Computed values

Ag2TiWO6 (space group R3) / LDA (VWN) / calculated band gap: 1.7 eV
β-Co (001), 8.7 Å thick / RPBE / density of states within about 0.2 eV of the Fermi level: 1.177 states/eV per atom / spin polarisation near the Fermi level: -77.86 % / largest spin moment on one atom: 1.813 μB
Ca1 Cl2 (110) (space group Fm-3m), 11.7 Å thick / HSEsol / calculated smallest direct gap: 5.743 eV; vs measured: bulk Ca1 Cl2 (Pnnm): band gap = 10.5 eV (single crystal, XPS and quantum yield)
Ir1 Si2, (111)-oriented film, roughly 10 Å in thickness, outermost Si sites occupied by Al / PBEsol / mean distance to the nearest neighbour: 2.412 Å / height between the outermost atoms: 7.955 Å / distance from a replaced site to the nearest atom of the rest of the film: 2.474 Å
L12 TaCo3 (111) (space group Pm-3m), 8.3 Å thick / PBE / density of states within about 0.2 eV of the Fermi level: 1.584 states/eV per atom
Ag4 Au1 Eu1 (space group Cmmm) / MACE-MPA-0 (machine-learned potential) / formation energy: -0.2 eV per atom
Hf1 O4 W1 (space group Pmmm) / PET-MAD-S 1.6 (machine-learned potential) / bulk modulus: 248 GPa
Al1 O4 Ta1 (110) (space group C2/m), 10.9 Å thick / PBE0@PBE / calculated smallest direct gap: 6.487 eV
L12 PtNi3 (space group Pm-3m), Pd substituting for Pt, 1 in 8 / PBE / density of states within about 0.4 eV of the Fermi level: 1.531 states/eV per atom / spin polarisation near the Fermi level: -55.04 % / net spin moment of the cell: 18.94 μB / largest spin moment on one atom: 0.701 μB
WSeTe, sheet / PW91 (remark: doubtful) / electron affinity: 3.9 eV
Ruddlesden-Popper Ba2PbO4 (001), 19.9 Å thick / WC / electron affinity: 2.7 eV
Sc3PO7 (space group R3m) / PBEsol (remark: doubtful: it includes the strain energy of another functional's geometry) / formation energy: -3.2 eV per atom
N2 V1 W1 (space group P-3m1) / PBE / density of states within about 0.2 eV of the Fermi level: 0.509 states/eV per atom / mean Fermi velocity: 4.808 10⁵ m/s
Al1 Ga1 (space group Pm), neutral Al vacancy defect (next to 8 Al and 4 Ga), 32-atom supercell, Ga-rich conditions / PBEsol / formation energy: 0.5 eV
wurtzite InSb (11-20), 4.7 Å thick / PBE / surface energy: 0.3 J/m²
Hg1 Se1 Te1 Zn1 (space group R3m), neutral Te antisite on the Zn site, supercell size: 28 atoms / PBE0 / calculated widest gap near the Fermi level: 1.738 eV / calculated gap between filled and empty levels: 1.738 eV